SrPbAl₂O₆ [Fm3̄m]
functional: WC
average DOS within approximately ±0.4 eV of the Fermi level: 0.613 states/eV per atom

Ti₆N₂O [P3̄1m], neutral titanium self-interstitial, cell size N_atoms = 27
functional: OFR2
average DOS within approximately ±0.4 eV of the Fermi level: 0.640 states/eV per atom

TiW₃ (0001) surface [R3̄m], t_film = 3.7 Å
functional: r2SCAN+rVV10+SOC
γ_surf: 3.54 J/m²

BeZnTe₂ [P3m1]
functional: r2SCAN
harmonic average of the effective mass of holes over crystal directions: 0.333 m_e

NiIr2Si2 [C2/m]
functional: LDA
average DOS within approximately ±0.4 eV of the Fermi level: 0.455 states/eV per atom

PdSnS₄ [C2/m], phosphorus dopant on a sulfur site (next to 1 Pd and 2 Sn), site fraction 1/36
functional: rVV10
remark: doubtful: the moment doesn't fit the electron count, so bands are partly filled on this k-mesh
net spin magnetisation per cell: 0.748 Bohr magnetons
highest spin moment of any atom: 0.165 Bohr magnetons

KAgF4 [I4/mcm], neutral Ag vacancy, 24-atom cell, from the pure elements
functional: PBEsol
E_f: 6.44 eV

LaAlGe₂, thin (001)-oriented layer, ~7 Å thick, indexed on the ordered crystal's axes, outermost Al replaced by Co
functional: vdW-DF-C09
work function φ: 3.77 eV

ordered Hf₀.₅Zr₂.₅C₂ (100) surface [C2/m], t_film = 13.9 Å
functional: r2SCAN
average nearest-neighbor distance ⟨dNN⟩: 2.260 Å
height difference between the highest and lowest nuclei in the film: 11.61 Å
minimum atomic pair distance r_min: 2.199 Å

Fe₄Ni [R3̄m]
functional: r2SCAN
average volume per atom: 11.8 Å3/atom

strontium metasilicate [Pm3̄m]
functional: r2SCAN+D3(BJ)
calculated maximum bandgap in the neighbourhood of the Fermi energy: 3.920 eV
calculated HOMO-LUMO gap: 3.920 eV

SrFeB [P4/nmm]
functional: r2SCAN
magnetic moment: 0.35 μB/atom

Hf₂TiTe₆, neutral titanium on the tellurium site (next to 3 Hf) in a sheet, cell size N_atoms = 27
functional: r2SCAN+SOC
average DOS within approximately ±0.4 eV of the Fermi level: 0.589 states/eV per atom

Y3Ag2Si4 [C2/m], neutral Y vacancy (site 1 of 2), 27-atom cell
functional: r2SCAN+SOC
average DOS within approximately ±0.4 eV of the Fermi level: 0.345 states/eV per atom

Ta₄WC₅ [I4/mmm]
functional: r2SCAN+SOC
average DOS within approximately ±0.2 eV of the Fermi level: 0.352 states/eV per atom

MgFeRh₄Al₂ [P4/mmm], neutral vacancy on the iron sublattice, cell size N_atoms = 32
functional: r2SCAN
average DOS within approximately ±0.4 eV of the Fermi level: 0.356 states/eV per atom
spin polarization P close to the Fermi level: -0.91 %
net spin magnetisation per cell: 13.19 Bohr magnetons
highest spin moment of any atom: 3.423 Bohr magnetons